Calculated properties

GGA-PBEsol gives Ta5NbAs2P4 (Cm) a ΔE_mix vs. Cm Nb3AsP2 and Cm Ta3AsP2 of 1.631 meV atom⁻¹.